Computed values

bare GaN(10-10), Sn atom (bonded to 4 N, and to N of the surface) of intact adsorbed Sn(NMe2)4, coverage 1.01 per nm²
functional: r2SCAN ΔSCF on r2SCAN+rVV10 geometries
remark: not checked against measurements
core-level Sn 3d5/2 binding-energy shift (relative to Sn bonded to 4 N in gaseous Sn(NMe2)4): 0.03 eV
initial-state part of the Sn 3d5/2 shift (relative to Sn bonded to 4 N in gaseous Sn(NMe2)4): 1.31 eV
final-state (screening) part of the Sn 3d5/2 shift (relative to Sn bonded to 4 N in gaseous Sn(NMe2)4): -1.28 eV

a-InGaZnO4 (6.9 OH/nm²), Sn atom (in C4H13N2OSn; bonded to O and 2 N, and to 3 O of the surface) of the adsorbed product of the step O-Sn(NMe2)3* + H2O → O-Sn(NMe2)2(OH)* + HNMe2 (earlier: Sn(NMe2)4 binds at O-H and loses NMe2 as HNMe2), coverage 0.86 per nm²
functional: HSE06 ΔSCF on r2SCAN+rVV10 geometries
remark: not checked against measurements; one small patch, and a learned potential made the glass; the surface is metastable, as it has a lower form; the product may have lower forms
core-level Sn 3d5/2 binding-energy shift (relative to Sn bonded to 4 N in gaseous Sn(NMe2)4): -0.68 eV

hydroxylated rutile SnO2(110), with 4.7 terminal OH and 4.7 bridging OH per nm², surface Sn atom (bonded to 5 O, and to O of the adsorbate; 1.9 Å below the adsorbate-free surface's top heavy atom) beside the adsorbed product of the step OH* + EtOH → OEt* + H2O, coverage 0.78 per nm²
functional: PBEsol ΔSCF on r2SCAN+rVV10 geometries
remark: its lab check passed, but had no case like this; the product may have lower forms
core-level Sn 3d5/2 binding-energy shift (relative to the substrate's own line): 0.02 eV

hydroxyl-terminated wurtzite ZnO(0001) with bridging OH at a surface density of 5.6 nm⁻², Sn atom (in Br3Sn; bonded to 3 Br, and to 2 O of the surface) of the adsorbed product of the step O-H* + SnBr4 → O-SnBr3* + HBr, coverage 0.92 per nm²
functional: r2SCAN ΔSCF on r2SCAN+rVV10 geometries
remark: not checked against measurements; the slab has an unscreened polarization field; the product may have lower forms; less sure, as electrons probably drifted into a level that the hole pulls down
core-level Sn 3d5/2 binding-energy shift (relative to Sn bonded to 4 Br in gaseous SnBr4): -4.31 eV
final-state (screening) part of the Sn 3d5/2 shift (relative to Sn bonded to 4 Br in gaseous SnBr4): -1.18 eV